{"compound": "TiNbMo14", "space_group": "Cmmm", "system": "neutral Mo vacancy (site 1 of 6), 32-atom cell, from the pure elements", "method": "PBEsol", "defect formation energy [eV]": 3.80}